DFT results

Task: estimate the PET-OMat-S+D3(BJ) (machine-learned potential) result for Sc5YN6 [P4/mmm].
Answer: bulk modulus B0 192 GPa

Task: estimate the WC result for rhombohedral ZnGaAsS [R3m] (biaxial ε∥ = +0.8%, (0001) plane).
Answer: calculated band gap Eg 0.77 eV

Task: estimate the HSE06 result for Au2GaSn2 [Cmc21] (+2.4% uniaxial strain along [010]).
Answer: calculated band gap Eg 0.00 eV

Task: estimate the optB86b-vdW result for cubic perovskite SrNbO3 (10 GPa).
Answer: D(E) averaged from about 0.2 eV below to about 0.2 eV above EF 0.233 states/eV per atom

Task: estimate the GGA-PBEsol result for Ga7Ge5 [Cm].
Answer: D(E) averaged from about 0.4 eV below to about 0.4 eV above EF 0.435 states/eV per atom

Q: What does PBEsol+DMFT give for tetragonal niobium monoxide (NbO) [P4/nmm]?
A: The calculated band gap Eg is 0.00 eV.
As measured, NbO (phase not stated) has a band gap of 0 eV (a metal, no gap).

Q: What does GGA-PBEsol give for tetragonal HfZr2In [P4/mmm]?
A: The calculated band gap Eg is 0.00 eV.

Q: What does PET-OMat-S (machine-learned potential) give for CeGa [Pm-3m]?
A: The total energy with respect to the Cmcm structure is 9.11 meV per atom.

Q: What does PBEsol+SOC give for tetragonal Co4Rh [I4/m]?
A: The D(E) averaged from about 0.2 eV below to about 0.2 eV above EF is 1.325 states/eV per atom, the highest spin moment of any atom is 1.697 μB and the magnitude of the largest atomic orbital magnetic moment is 0.075 μB.

Q: What does HSE06 give for tetragonal Ta3Mn2Ag [P4/mmm] (lattice fixed to that of Hf3Mn2Ag)?
A: The D(E) averaged from about 0.2 eV below to about 0.2 eV above EF is 0.580 states/eV per atom.

Q: What does PET-OMat-S (machine-learned potential) give for tetragonal Na2ZnTiTe4 [I-4]?
A: The C44 is 8.12 GPa, the isotropic Poisson ratio (VRH) is 0.376, the longitudinal sound velocity vl (polycrystalline) is 2.763 km s⁻¹, the polycrystalline transverse sound velocity is 1.233 km s⁻¹ and the Debye characteristic temperature from elastic data is 125.3 K.

Q: What does AM05 give for rhombohedral Ta2Mo5 [R-3m]?
A: The E_f is -0.14 eV atom⁻¹.

Q: What does r²SCAN give for orthorhombic Nb4AlGa [Cmmm]?
A: The D(E) averaged from about 0.2 eV below to about 0.2 eV above EF is 0.980 states/eV per atom.

Q: What does rVV10 give for orthorhombic Ge2H6O2Te [Cmcm]?
A: The harmonic average of the effective mass of holes over crystal directions is 2.703 m₀.

Q: What does GGA-PBEsol give for trigonal Pd4CuIn5 [P3m1] (biaxial ε∥ = +2%, (0001) plane)?
A: The D(E) averaged from about 0.2 eV below to about 0.2 eV above EF is 0.431 states/eV per atom, the total energy per atom referenced to zero strain is 3.030 meV per atom and the mean in-plane stress σ∥ (positive = tensile) is 1.153 GPa.

Q: What does GGA-PBEsol give for orthorhombic Au2SiSe3 [Cmc21]?
A: The E_f is -0.14 eV atom⁻¹.